First-principles data

At the r²SCAN level, tetragonal Cu3 Ga4 Sr2 Zn1 in P-4m2 shows a reflectivity for light of wavelength 450 nm of 62 %, a reflectivity for light of wavelength 550 nm of 68 %, a reflectivity for light of wavelength 633 nm of 72 % and a reflectivity for light of wavelength 650 nm of 73 %.

According to r²SCAN, tetragonal Al4 Ge2 La1 Ru1 in P4/mmm has a reflectivity for light of wavelength 450 nm of 52 %, a reflectivity for light of wavelength 550 nm of 53 %, a reflectivity for light of wavelength 633 nm of 55 % and a reflectivity for light of wavelength 650 nm of 56 %.

According to r²SCAN, orthorhombic Ga8 Sr3 in Immm has a reflectivity for light of wavelength 450 nm of 52 %, a reflectivity for light of wavelength 550 nm of 51 %, a reflectivity for light of wavelength 633 nm of 56 % and a reflectivity for light of wavelength 650 nm of 56 %.

At the r²SCAN level, Ca5Pd2Ag in I4/mcm shows a reflectivity for light of wavelength 450 nm of 51 %, a reflectivity for light of wavelength 550 nm of 62 %, a reflectivity for light of wavelength 633 nm of 68 % and a reflectivity for light of wavelength 650 nm of 68 %.